r²SCAN gives CdMgS$_{4}$Zn$_{2}$ (#82) a magnetic moment of 0.00 μB per atom. HSE predicts that Ca$_{2}$O$_{8}$Zr$_{3}$ (#2) has a magnetic moment of 0.00 μB per atom. r²SCAN predicts that AlAuPd$_{6}$ (#63) has a magnetic moment of 0.00 μB per atom. HSE06+D3 gives IrSe$_{12}$W$_{3}$Y (#146) a magnetic moment of 0.00 μB per atom. r2SCAN+rVV10 gives Cu2NS4 (C2/m) a magnetic moment of 0.00 μB per atom. r²SCAN gives MgNb$_{2}$Se$_{4}$ (#60) a magnetic moment of 0.00 μB per atom. r²SCAN gives Hf$_{2}$O$_{7}$Pr$_{2}$ pyrochlore (remark: 4f moments left out) a magnetic moment of 0.00 μB per atom. HSE gives K2ZnSi4 (P-4m2) a magnetic moment of 0.00 μB per atom.